We ran DFT (PBE) on Rb2FBr in #127 (+1% [100] uniaxial strain) and found that its cell volume per atom is 32.6 Å³/atom.